Calculated properties

formula & symmetry & system & theory & remark & result \\
\hline
cyclo[CCHCHCHCH](ads) → cyclo[CCCHCHCH](ads) + H(ads) over Al-terminated Al$_{3}$Ti (110) & - & - & optB88-vdW//rev-vdW-DF2 & not checked against measurements & ΔE$_{rxn}$ (species adsorbed separately) -0.07 eV \\
host O atom near the interface of a-Al$_{2}$O$_{3}$ on a-InGaZn$_{4}$O$_{7}$ & - & 6.4 Å into the amorphous InGaZn4O7 from interface 1, total charge +1, reaction: O-H → H on another O, sought towards the channel's middle & HISS & one path at one site in one model; the products have a lower arrangement; not checked against measurements & back-reaction barrier, E$_{b}$,rev 0.38 eV; reaction energy ΔE$_{r}$ (E$_{FS}$ − E$_{IS}$) 0.22 eV \\
clean Si$_{0.5}$Ge$_{0.5}$(100)-p(2×2) with buckled dimers & - & C atom (bonded to 3 H and C) of intact adsorbed acetic acid, surface coverage 0.82 nm⁻² & HSE06 ΔSCF on r2SCAN+rVV10 geometries & one random arrangement of the alloy; less sure, as electrons probably drifted into a level that the hole pulls down & C 1s binding energy (referenced to the vacuum level of the adsorbate-free surface, calibrated to one measured line) 291.42 eV \\
low-density SiO$_{2}$ glass & - & one Xe atom, solute at rest in its lowest-energy site in one amorphous cell, centred 3.7 Å from the nearest atom of the solute-free host, minimum solute–host separation r(Xe–O) = 3.71 Å & r2SCAN+rVV10 & the glass is a bond-switching model & net Bader charge of the xenon atom 0.02 e; maximum displacement d$_{max}$ of any glass atom 0.04 angstrom; host strain energy 0.00 eV \\
reactant complex of the gas-phase reaction Hf(CH3O)3Cp + Si(O)(OSiH3)2 → Hf(OSi(OSiH3)2(cyclo[CHCHCHCHCH]))(CH3O)3 & - & singlet; second reactant: a molecular model of a silanone, which is an Si=O; surface modeled: silica & PBE0-D3(BJ)//ωB97X-D3(BJ) & not checked against measurements & enthalpy relative to the separated reactants at 298 K -58.8 kJ mol⁻¹ \\
InGaZnO$_{4}$ (amorphous, low density, 5.53 g/cm³) & - & In atom (with a share of the trapped electrons; neighbours O at 2.14, 2.21, 2.23 and 2.29 Å; nearest metal Zn at 2.57 Å; 1.68 Å from the defect) at an O vacancy (charge 0; the missing O was bonded to 3 In and 1 Zn; nearest metals In at 1.7 Å, Zn at 2.0 Å, In at 2.5 Å, In at 2.9 Å and In at 2.9 Å) & HSE06 ΔSCF on r2SCAN geometries & not checked against measurements; a learned potential made the glass & In 3d core-level shift (CLS) from the mean In binding energy in the pristine film -0.72 eV \\
TiN(100) (clean surface) & - & surface Ti atom (bonded to 5 N, and to N of the adsorbate; 0.1 Å below the adsorbate-free surface's top heavy atom) beside intact adsorbed aniline, surface coverage 0.86 nm⁻² & RPBE ΔSCF on r2SCAN+rVV10 geometries & its lab check passed, but had no case like this & Ti 2p3/2 binding energy shift relative to the substrate peak 0.07 eV \\
RuCpEt(CO)2 adsorbed on Si(100)-(2×1), with one Cl on each dimer atom & - & associative (non-dissociative) adsorption at 0.85 nm⁻² & r2SCAN+rVV10 & - & sum of the net atomic Bader charges over the adsorbate 0.00 e; ΔE$_{vac}$ on adsorption 0.07 eV \\
gaseous TeO2⁻ & - & doublet, anion of: tellurium dioxide & ωB97X-D3(BJ) & - & Te partial atomic charge (Hirshfeld) 0.13 e; net charge on each O atom from Hirshfeld population analysis -0.56 e; Hirshfeld spin population on the Te atom 0.58; Hirshfeld N$_{α}$ − N$_{β}$ for each O atom 0.21 \\
free-standing ZrO$_{2}$ slab (parent phase: polar orthorhombic Pca21, orientation: (100), cation layers: 4) & - & polar axis along c, clean surfaces & HSE06 on r2SCAN+rVV10 geometries & not checked against measurements; it may have no barrier to the lower form; only metastable; the k-mesh can miss a band edge & electron affinity (E$_{vac}$ − bulk E$_{C}$), higher-E$_{vac}$ face 3.34 eV; depth of the bulk conduction band minimum below vacuum on the lower-vacuum-level side 2.96 eV \\
amorphous In-Zn mixed oxide with a molar In-to-Zn ratio of 1:3 & - & Zn atom (bonded to 4 O; 3.12 Å from the defect) at an O vacancy holding one H (charge +1; as H on metal; the missing O was bonded to 2 In and 2 Zn; nearest metals In at 2.1 Å, Zn at 2.2 Å, In at 2.5 Å, Zn at 2.7 Å and Zn at 2.7 Å) & r2SCAN meta-GGA & not checked against measurements; a learned potential made the glass; without the cell's charged background, about 0.2 eV higher per unit of positive charge; with the core hole its sign may differ & initial-state Zn 1s core-level binding energy shift relative to the Zn average in the defect-free film 0.67 eV; initial-state contribution to the Zn 1s binding energy shift, referenced to the same atom with no defect present 0.08 eV \\
adlayer of ScCp on Sc/Si-terminated ScSi(010) (axes c < a < b) & - & surface cell area 1.16 nm² & rev-vdW-DF2 & - & work function of the adsorbate-covered surface at 0.9 per nm² 3.02 eV; average QTAIM (Bader) charge per adsorbate at 0.9 nm⁻² 0.05 e; work function of the adsorbate-covered surface at 3.4 per nm² 2.85 eV; work function of the adsorbate-covered surface at 4.3 per nm² 2.91 eV \\
C$_{2}$H$_{5}$ overlayer on Al$_{3}$Sc(111) with both Al and Sc exposed & - & surface cell area 1.16 nm² & RPBE//rev-vdW-DF2 & not checked against measurements & average formation energy per adsorbed species at 0.9 per square nanometre, relative to CH$_{4}$ and H$_{2}$ in the gas phase 1.70 eV; average formation energy per adsorbed species at 1.7 per square nanometre, relative to CH$_{4}$ and H$_{2}$ in the gas phase 1.70 eV; average formation energy per adsorbed species at 3.4 per square nanometre, relative to CH$_{4}$ and H$_{2}$ in the gas phase 1.73 eV; average formation energy per adsorbed species at 5.2 per square nanometre, relative to CH$_{4}$ and H$_{2}$ in the gas phase 1.93 eV; average formation energy per adsorbed species at 6.0 per square nanometre, relative to CH$_{4}$ and H$_{2}$ in the gas phase 2.07 eV; average formation energy per adsorbed species at 6.9 per square nanometre, relative to CH$_{4}$ and H$_{2}$ in the gas phase 2.20 eV \\
AlN(10$\bar{1}$0) surface with each top-layer Al capped by one NH$_{2}$ and each top-layer N by one H & - & band of the bend of NH bonded to three Al (the lower in wavenumber of 2 such; one mode per cell) at the reacting site before the step N-H* + MoO2Cl2 → N-MoO2Cl* + HCl, cell area 0.9 nm² & rev-vdW-DF2 & - & harmonic normal-mode frequency 942 cm-1 \\
F-doped Σ5 (310)[001] symmetric tilt grain boundary of bcc W & - & A = 0.79 nm² per solute & r2SCAN meta-GGA & only its sign was checked against measurements & Rice-Wang change in work of separation per solute atom, solute left in its as-cleaved position (negative if embrittling) -4.06 eV; work of separation with solute minus that without, per area (solute not moved to another surface site after cleavage) -0.82 J m⁻² \\
Rh & Fm$\bar{3}$m, no. 225 & Zn$_{\mathrm{Rh}}$ & r2SCAN meta-GGA & - & ΔV$_{rel}$, 216-site supercell -0.3 Å3; nearest defect atom–Rh distance 2.69 angstrom; Bader charge on the Zn point-defect atom 0.52 e \\
gas-phase reaction Zn(CF3)Cl → Zn(CF3) + Cl & - & - & CCSD(T)//PBE0-D3(BJ) & - & bond strength as the dissociation enthalpy at T = 298 K 443.1 kJ mol⁻¹ \\
tetragonal (P42/nmc) Hf0.5Zr0.5O2 with In on 6.25% of the cation sites and Ta on 6.25% of the cation sites & - & stress-free, one quasi-random Hf14Zr14In2Ta2O64 cell & DFT (PBEsol) & not checked against measurements & average ion-clamped dielectric constant ε$_{∞}$ 5.39 \\
gas-phase dissociation TiF2(NMe2)2 → TiF2(NMe2) + NMe2 & - & - & PBE0-D3(BJ)//ωB97X-D3(BJ) & not checked against measurements & dissociation energy at 0 K 3.04 eV \\
4H-SiC & - & Ti$_{\mathrm{C}}$, 4H, C(h) site, q = +2, Ti off-site in an interstitial-vacancy-like geometry, no phonon-carrier scattering, n$_{def}$ = 1e20 cm⁻³, isotropic average & HSE06 (partly with r2SCAN force constants) + T-matrix and Boltzmann transport & the same calculation in r2SCAN missed its lab check on dopants that give free carriers; the defect's scattering is probably a little low; from a small supercell, whose images affect the defect strongly & relative decrease in lattice thermal conductivity κ$_{L}$ at 300 K 65 %; 300 K thermal resistivity rise due to defects 3.9 m K/kW \\
rutile-phase TiO$_{2}$ & - & P21/c film, (101) orientation, epitaxially clamped to RhO$_{2}$ & r2SCAN+rVV10 & not checked against measurements & relative contribution of O orbitals to the VB edge 0.97; normalized projection of the CBM onto Ti atoms 0.96 \\
Mn substituting for Ru at the coincidence interface of RuAl(110) with N-terminated TiN(111) & - & one solute atom per 1.64 nm², matched at 13:21 surface cells, rotated by 11.3°, TiN strained by 1.7% and -1.2% & RPBE & the same calculation in r2SCAN missed its lab check; an idealized interface, with no sites tried inside the TiN & Rice-Wang change in work of separation per solute atom, solute on the RuAl fracture surface (negative if embrittling) 0.30 eV \\
MgCp2 adsorbed on Ge(100)-(2×1), with one Cl on each dimer atom & - & coverage 0.78 per nm², reacted: MgC10H10Cl (with Cl from the surface, on Cl and Ge), 4 Mg-C bonds opened & r2SCAN+rVV10 & not checked against measurements; other products may be lower & adsorption energy of the reacted state relative to the gas-phase molecule (negative if exothermic) -0.99 eV \\
Mo(110) with adsorbed CHCC & - & - & RPBE//rev-vdW-DF2 & the same calculation in rev-vdW-DF2 missed its lab check & formation energy (reference species: CH$_{4}$(g), H$_{2}$(g)) 3.63 eV \\